Computed values

1. 4H-silicon carbide, defect pair of interstitial C and Sc on the Si site, ground-state configuration in each charge state: r2SCAN meta-GGA (remark: not checked against measurements) lowest diagonal component of the elastic dipole tensor in its principal axes, for charge state -1 and a Fermi level at the valence band edge (positive if it swells the crystal) 16.1 eV, intermediate principal double-force moment of the defect (elastic dipole, positive = expansive), charge -1, Fermi level at the top of the valence band 25.3 eV, largest principal value of the elastic dipole tensor in charge state -1 with the Fermi level at the VBM (positive for lattice expansion) 42.8 eV
2. SiH3SiH2SiH2 adsorbed on Si-terminated tetragonal WSi2(112) precovered with 4.0 N(CH3)2 per nm², in-plane cell area 1.24 nm²: rev-vdW-DF2 (remark: this method missed its lab check on clean surfaces) formation energy referenced to gas-phase SiH4 and H2 -0.42 eV, weakening of adsorption relative to the clean surface (positive if weaker) 0.65 eV
3. hydroxylated monoclinic HfO2(-111) surface bearing 2.3 terminal OH and 2.3 bridging OH per nm², reaction O-H* + ZrI4 → O-ZrI3* + HI (first ligand exchange), in-plane supercell area of 1.31 nm²: r2SCAN+rVV10 (remark: not checked against measurements; includes a rearrangement of the surface; other bonds change too; that state lies past the path's highest saddle) initial-state adsorption energy ΔE_ads (negative if energetically favourable) -2.85 eV
4. Si0.5Ge0.5(100) decorated with OH on each dimer's Si atom and H on its Ge atom, zigzag along the row, band of the Si-O stretch of OH bonded to Si (mixed with the bend of OH bonded to Si; motion of the slab's own bonds; the higher in wavenumber of 2 such; 2 modes per cell) at the reacting site before the step O-H* + SiMe3(NMe2) → O-SiMe3* + HNMe2, in-plane cell area of 1.2 nm²: r2SCAN+rVV10 (remark: one random arrangement of the alloy) ν̃_harm of the band's lowest-wavenumber component 883 1/cm, ν̃_harm of the band's highest-wavenumber component 888 1/cm
5. bimolecular gas-phase exchange RhH2F4 + SiH4 → RhH3F3 + SiH3F: ωB97M-V//ωB97X-D3(BJ) (remark: not checked against measurements; a species has a lower, rearranged form; a species is a high-lying quartet, not what would really form) heat of reaction ΔH at 298 K -270.5 kJ mol⁻¹, ΔG of reaction at 100 °C and 1 bar -277.6 kJ mol⁻¹, ΔG of reaction at 200 °C and 1 bar -279.2 kJ mol⁻¹, ΔG of reaction at 300 °C and 1 bar -280.7 kJ mol⁻¹, ΔG of reaction at 400 °C and 1 bar -282.0 kJ mol⁻¹
6. intermediate complex in the ligand exchange WOCl4 + Ga(CH3)3 → WO(CH3)Cl3 + Ga(CH3)2Cl in the gas phase, singlet state, after bond formation but before bond cleavage: ωB97X-D3(BJ) molar entropy at 298 K and 1 bar referenced to the isolated reactants -175.9 J/(mol K), Hirshfeld charge of the first reactant fragment 0.09 e
7. HfSe2 (hafnium diselenide) [No. 164], cleavage fracture on (0001) planes, 1T polytype, cleaved between atomic planes 3.10 Å apart, Se-terminated on both sides: r2SCAN+rVV10 decohesion stress at 1.05 Å opening without atomic relaxation 1.29 GPa, decohesion stress at 1.4 Å opening without atomic relaxation 1.02 GPa, decohesion stress at 1.9 Å opening without atomic relaxation 0.68 GPa, decohesion stress at 2.6 Å opening without atomic relaxation 0.40 GPa, decohesion stress at 3.6 Å opening without atomic relaxation 0.20 GPa
8. amorphous 10:1:1 indium-gallium-zinc oxide, O atom (bonded to 3 In; 3.40 Å from the defect) at an O vacancy (charge 0; the missing O was bonded to 4 In; nearest metals In at 1.7 Å, In at 2.0 Å, In at 2.5 Å, In at 2.9 Å and Zn at 3.7 Å): r2SCAN meta-GGA (remark: not checked against measurements; a learned potential made the glass; with the core hole its sign may differ) O 1s BE shift (initial state only) vs. mean O BE of the defect-free film -0.23 eV, O 1s binding energy shift without final-state effects, relative to the same atom in the absence of the defect -0.06 eV
9. amorphous gallium-zinc oxide (5:1 Ga:Zn), O atom (bonded to 2 Ga and 1 Zn; 3.23 Å from the defect) at an O vacancy holding two H (charge +2; as one H on metal and a hydroxyl; the missing O was bonded to 3 Ga; nearest metals Ga at 1.8 Å, Ga at 2.0 Å, Ga at 2.2 Å, Ga at 3.1 Å and Zn at 3.6 Å): LAK on r2SCAN geometries (remark: such values missed their lab check; a learned potential made the glass) ¹⁷O quadrupole coupling constant (C_Q) 3.94 MHz
10. P-4m2 phase of GaAlAs2 with magnesium substituted for 3.12% of its aluminum atoms (3.4×10²⁰ dopants per cm³), ordered alloy supercell, periodic charge-neutral doping, pristine r2SCAN lattice constants: r2SCAN meta-GGA (remark: not checked against measurements) Δ(E_V − E_F) due to SOC for the undoped host with rigid bands at the same hole concentration p 0.074 eV
11. gas-phase reaction MoOCl3 + CH3CH(CH3)OH → MoO(CH3CH(CH3)O)Cl2 + HCl: transition-state theory with Eckart tunneling on ωB97M-V//ωB97X-D3(BJ) (remark: this method missed its lab check on rates; overstated, as the saddle lies below the reactants) log₁₀ reaction probability per collision (100 °C, high-pressure limit) -3.5, log₁₀ reaction probability per collision (200 °C, high-pressure limit) -4.2, log₁₀ reaction probability per collision (300 °C, high-pressure limit) -4.6, log₁₀ reaction probability per collision (400 °C, high-pressure limit) -4.9
12. amorphous indium-gallium oxide (2:1 In:Ga), O atom (neighbours In at 2.15 Å (which has 5 O), In at 2.21 Å (5 O), In at 2.22 Å (5 O), In at 2.38 Å (6 O); 2.33 Å from the defect) at an O vacancy (charge 0; the missing O was bonded to 2 In and 1 Ga; nearest metals Ga at 1.6 Å, In at 2.0 Å, In at 2.6 Å, In at 3.1 Å and In at 3.4 Å): r2SCAN meta-GGA (remark: not checked against measurements; a learned potential made the glass; with the core hole its sign may differ) O 1s BE shift (initial state only) vs. mean O BE of the defect-free film 0.73 eV, O 1s binding energy shift without final-state effects, relative to the same atom in the absence of the defect 0.52 eV
13. amorphous gallium-zinc oxide (1:2 Ga:Zn), Zn atom (neighbours O at 1.89, 1.92, 1.98 and 2.06 Å; nearest metal Zn at 3.00 Å; 2.43 Å from the defect) at interstitial H (charge +1; as a hydroxyl; nearest metals Ga at 2.3 Å, Zn at 2.4 Å, Ga at 2.4 Å, Ga at 2.6 Å and Zn at 2.7 Å): r2SCAN meta-GGA (remark: not checked against measurements; a learned potential made the glass; without the cell's charged background, about 0.2 eV higher per unit of positive charge; with the core hole its sign may differ) Zn 1s BE shift (initial state only) vs. mean Zn BE of the defect-free film 0.05 eV, Zn 1s binding energy shift without final-state effects, relative to the same atom in the absence of the defect 0.42 eV
14. Ga vacancy (V_Ga) near the heterojunction of pseudomorphic Al0.25Ga0.75N with GaN(0001), 1.0-Å depth in Al0.25Ga0.75N relative to interface 2, where Al0.25Ga0.75N meets the (000-1) N-face of GaN, 4 bonds to N: HSE06 hybrid DFT (remark: one site in one model; the defect moves or rebonds away from this site) net spin moment, q = +3 0.00 μB, minimum N–N distance across the vacancy (q = +3) 1.26 Å
15. CuPd [Pm-3m], in tension along [100], other stresses relaxed: r2SCAN meta-GGA E (small strain) 58 GPa
16. baddeleyite (zirconia), defect pair of Ge on the Zr site and Al on the Zr site, charge 0, spin 1/2, about C1 symmetry, nucleus: Al with 6 O at 1.88 to 2.01 Å, part of the defect, 1.93 Å from the atom with the most spin: DD-PBE0 on HSE06 geometries (remark: a lower, rearranged state exists; the isotropic part lacks core polarization) ²⁷Al isotropic hyperfine coupling constant -21.1 MHz, ²⁷Al dipolar hyperfine coupling b (A_∥ = a_iso + 2b) 1.11 MHz
17. amorphous InGaZnO4 with a low mass density of 4.75 g cm⁻³, O atom (neighbours Ga at 1.85 Å (which has 4 O), In at 2.10 Å (6 O), In at 2.18 Å (3 O); 3.72 Å from the defect) at an O vacancy holding one H (charge 0; as H on metal; the missing O was bonded to 1 In, 1 Ga and 1 Zn; nearest metals In at 2.1 Å, Zn at 2.1 Å, Ga at 3.0 Å, Ga at 3.5 Å and Zn at 3.7 Å): LAK on r2SCAN geometries (remark: a learned potential made the glass; this form is never the stable one in HSE06) local s spin magnetization inside the PAW sphere 0.008 electrons, p component of the local spin magnetization in the PAW sphere 0.057 electrons
18. Bi_6 on β-Si3N4(10-10) (4.5 NH2 nm⁻² and 4.5 NH nm⁻²), no chemical reaction with the support: HSE06+D3(BJ)//r2SCAN+rVV10 (remark: the same calculation in r2SCAN+rVV10 missed its lab check) E(heaped or upright) − E(flat-lying) -1.73 eV
19. interstitial oxygen near the interface of SiO2 with Si0.75Ge0.25(001) pseudomorphically strained to Si, in Si0.75Ge0.25, 0.1 Å from interface 1, bonds to 2 Si in charge state 0, to 2 Si in charge state -2: r2SCAN meta-GGA (remark: one site in one model; one charge is only metastable; its rebonding leaves an atom further out short of a bond; the same calculation in HSE06 missed its lab check) E_t − E_v (0/-1), Si0.75Ge0.25 3.10 eV, E_t − E_v (0/-2), Si0.75Ge0.25 1.81 eV
20. AlH(CH3)2(a) → AlH(CH3)(a) + CH3(a) on Al-terminated RuAl(100) with 6.5 adsorbed CH3 per nm², in-plane cell area 1.07 nm²: harmonic transition-state theory on r2SCAN+rVV10//rev-vdW-DF2 (remark: the same calculation in rev-vdW-DF2 missed its lab check on clean surfaces' barriers; the layer rearranges into a higher form than its reference, and a lower one may exist) log10 of the forward rate constant in s⁻¹ at 200 °C 1.1, log10 of the forward rate constant in s⁻¹ at 300 °C 3.3, log10 of the forward rate constant in s⁻¹ at 400 °C 4.8, log10 of the site-normalized backward rate constant in s⁻¹ at unit coverages, 300 °C 9.2, log10 of the reactive uptake coefficient at 300 °C, excluding site blocking by the layer -3.3
21. aqueous cleavage of the Si-N bond of Si(OSi(OH)3)(OH)2-NHSiH3 (a cluster model of nitride with silica on it) by OH⁻ with N(CH3)4⁺, associative mechanism, 3 additional explicit waters, preformed etchant complex at 1 mol/L: B3LYP-D4/C-PCM (remark: this method missed its lab check; ωB97M-V's Si-N barriers are far below those from measured etch rates) free energy rise between the two structures that determine the ωB97M-V barrier (25 °C) 68.9 kJ mol⁻¹
22. clean Co(0001), ordered monolayer of the phosphonic acid C10H6F17O3P (R-PO(OH)2 → RPO3* + H2, R = 1H,1H,2H,2H-perfluorodecyl), molecular coverage 3.17 nm⁻², 1 per periodic cell: rev-vdW-DF2 (remark: not checked against measurements; uncertain by about 0.2 μB) spin moment change Δm_s of the FM slab on coating 0.3 μB per molecule
23. homogeneous gas reaction in which MoCl4 oxidatively adds H2S to afford MoH(SH)Cl4: transition-state theory with Eckart tunneling on PW6B95-D3(BJ)//ωB97X-D3(BJ) (remark: the same calculation in ωB97M-V missed its lab check on rates; needs a change of spin, so may be far slower; another path, which needs no crossing of spins, may set the rate; may be far slower at low pressure) base-10 logarithm of the bimolecular rate constant in cm³ molecule⁻¹ s⁻¹ for the singlet path at 100 °C in the high-pressure limit -29.8, base-10 logarithm of the bimolecular rate constant in cm³ molecule⁻¹ s⁻¹ for the singlet path at 200 °C in the high-pressure limit -26.4, base-10 logarithm of the bimolecular rate constant in cm³ molecule⁻¹ s⁻¹ for the singlet path at 300 °C in the high-pressure limit -24.1, base-10 logarithm of the bimolecular rate constant in cm³ molecule⁻¹ s⁻¹ for the singlet path at 400 °C in the high-pressure limit -22.5
24. aqueous cleavage of the Ge-Si bond of Ge(OH)2-Si on an edge of a ten-atom cage cut from silicon and capped with H, as on a (100) face, with Si elsewhere (a cluster model of SiGe) by F⁻, associative pathway, 3 additional explicit waters, etchant concentration 1 mol/L: ωB97M-V/SMD//B3LYP-D4 (remark: this method missed its lab check; no saddle was found, so a constrained structure stands in for it) Gibbs energy of the Ge–Si cleavage transition state (TS2) at 25 °C measured from the reactants at infinite separation 94.6 kJ mol⁻¹